## substrate-free HfO2 film with a thickness of 3 cation layers, cut parallel to the (001) plane of the polar Pca21 crystal, polar c axis, OH⁻ groups added to the positive face and H⁺ ions to the negative face, 1 of each per 26 Å² surface cell
r2SCAN+rVV10 results
remark: not checked against measurements
effective coordination number in cation layer 1, counted from the positively polarized surface: 5.6
effective coordination number in cation layer 2, counted from the positively polarized surface: 6.6
effective coordination number in cation layer 3, counted from the positively polarized surface: 5.8

## substrate-free Hf0.5Zr0.5O2 film with a thickness of 8 cation layers, cut parallel to the (111) plane of the polar Pca21 crystal, polar direction c, Hf/Zr/Hf/Zr plane sequence, each surface loses 4 O per 45 Å² cell and gains 2 F per O lost
r2SCAN+rVV10 results
remark: not checked against measurements
effective coordination number in cation layer 1, counted from the positively polarized surface: 6.5
effective coordination number in cation layer 2, counted from the positively polarized surface: 6.6
effective coordination number in cation layer 3, counted from the positively polarized surface: 6.6
effective coordination number in cation layer 4, counted from the positively polarized surface: 6.6
effective coordination number in cation layer 5, counted from the positively polarized surface: 6.6
effective coordination number in cation layer 6, counted from the positively polarized surface: 6.5

## freestanding (011)-oriented monoclinic ZrO2 (P21/c) thin film with a thickness of 8 cation layers, HCl uptake: 1 per 38 Å² per face
r2SCAN+rVV10 results
remark: not checked against measurements
mean effective coordination number CN_eff for cation plane 1 from the top surface and its counterpart from the bottom surface: 5.9
mean effective coordination number CN_eff for cation plane 2 from the top surface and its counterpart from the bottom surface: 6.7
mean effective coordination number CN_eff for cation plane 3 from the top surface and its counterpart from the bottom surface: 6.8
mean effective coordination number CN_eff for cation plane 4 from the top surface and its counterpart from the bottom surface: 6.7